Task: estimate the r2SCAN+rVV10 result for AuAgBa2P2 (No. 187).
Answer: mean Bader basin volume (Ba) 25.7 Å³, mean Bader basin volume (Ag) 22.7 Å³, mean Bader basin volume (Au) 26.1 Å³ and mean Bader basin volume (P) 26.5 Å³

Task: estimate the r2SCAN meta-GGA result for Mg2InGa6 (Immm).
Answer: mean Bader basin volume (Mg) 6.6 Å³, mean Bader basin volume (In) 24.8 Å³ and mean Bader basin volume (Ga) 23.5 Å³

Task: estimate the r2SCAN meta-GGA result for Sn2Ga3In2 (No. 2).
Answer: mean Bader basin volume (In) 25.5 Å³, mean Bader basin volume (Ga) 20.8 Å³ and mean Bader basin volume (Sn) 28.7 Å³

Q: What does r2SCAN meta-GGA give for RhYPO (No. 129)?
A: The mean Bader basin volume (Y) is 13.4 Å³, the mean Bader basin volume (Rh) is 16.9 Å³, the mean Bader basin volume (P) is 19.1 Å³ and the mean Bader basin volume (O) is 12.9 Å³.

Q: What does r2SCAN+U give for PtCuAsO6 (No. 15)?
A: The mean Bader basin volume (Cu) is 9.3 Å³, the mean Bader basin volume (Pt) is 11.9 Å³, the mean Bader basin volume (As) is 5.9 Å³ and the mean Bader basin volume (O) is 11.1 Å³.

Q: What does r2SCAN meta-GGA give for C15 HfCo2 (Fd-3m)?
A: The mean Bader basin volume (Hf) is 13.6 Å³ and the mean Bader basin volume (Co) is 13.7 Å³.

Task: estimate the r2SCAN meta-GGA result for MgMoPt2 (P4/mmm).
Answer: mean Bader basin volume (Mg) 5.3 Å³, mean Bader basin volume (Mo) 13.0 Å³ and mean Bader basin volume (Pt) 21.5 Å³

Q: What does r2SCAN meta-GGA give for Mg4Ca3 (No. 139)?
A: The mean Bader basin volume (Ca) is 20.4 Å³ and the mean Bader basin volume (Mg) is 37.6 Å³.

Q: What does r2SCAN meta-GGA give for Ga2PtMg6 (No. 189)?
A: The mean Bader basin volume (Mg) is 7.2 Å³, the mean Bader basin volume (Pt) is 45.9 Å³ and the mean Bader basin volume (Ga) is 41.3 Å³.

Task: estimate the r2SCAN meta-GGA result for RbAsP2O8 (No. 147).
Answer: mean Bader basin volume (Rb) 27.3 Å³, mean Bader basin volume (As) 5.5 Å³, mean Bader basin volume (P) 2.8 Å³ and mean Bader basin volume (O) 15.0 Å³

Q: What does r2SCAN meta-GGA give for Li2BaMgP2O8 (No. 147)?
A: The mean Bader basin volume (Li) is 3.1 Å³, the mean Bader basin volume (Ba) is 21.3 Å³, the mean Bader basin volume (Mg) is 4.8 Å³, the mean Bader basin volume (P) is 2.8 Å³ and the mean Bader basin volume (O) is 14.7 Å³.

Task: estimate the r2SCAN+rVV10 result for Bi2LiCsSe4 (No. 63).
Answer: mean Bader basin volume (Cs) 36.2 Å³, mean Bader basin volume (Li) 3.6 Å³, mean Bader basin volume (Bi) 24.5 Å³ and mean Bader basin volume (Se) 36.2 Å³

Q: What does r2SCAN meta-GGA give for Ga4O9B2 (No. 12)?
A: The mean Bader basin volume (Ga) is 7.7 Å³, the mean Bader basin volume (B) is 1.8 Å³ and the mean Bader basin volume (O) is 14.8 Å³.

Q: What does r2SCAN meta-GGA give for HgRu2Y3 (No. 123)?
A: The mean Bader basin volume (Y) is 15.3 Å³, the mean Bader basin volume (Ru) is 26.4 Å³ and the mean Bader basin volume (Hg) is 30.4 Å³.

Q: What does r2SCAN meta-GGA give for Sn3Ti4Hf2C3 (No. 15)?
A: The mean Bader basin volume (Hf) is 13.4 Å³, the mean Bader basin volume (Ti) is 10.0 Å³, the mean Bader basin volume (Sn) is 26.5 Å³ and the mean Bader basin volume (C) is 14.1 Å³.

Q: What does r2SCAN+rVV10 give for BaLi2CsBr5 (No. 123)?
A: The mean Bader basin volume (Cs) is 39.2 Å³, the mean Bader basin volume (Li) is 4.0 Å³, the mean Bader basin volume (Ba) is 27.0 Å³ and the mean Bader basin volume (Br) is 40.3 Å³.